First-principles data

| Compound | System | Functional | Remark | a_iso(¹⁷O) [MHz] | Anisotropic ¹⁷O hyperfine coupling constant b (A∥ = a + 2b) [MHz] |
|---|---|---|---|---|---|
| monoclinic HfO₂ | complex of a substitutional Y impurity at the Hf site and an interstitial H atom, charge +1, spin 1/2, about C1 symmetry, nucleus: O with 3 Hf at 2.04 to 2.16 Å, 2.71 Å from the atom with the most spin | r2SCAN on HSE06 geometries | in a test radical the isotropic part was over 25% off the all-electron value | -17.2 | -16.3 |